Within DFT (PBEsol), Zr2MgN in Cmcm is found to have a Debye characteristic temperature from elastic data of 451.0 K.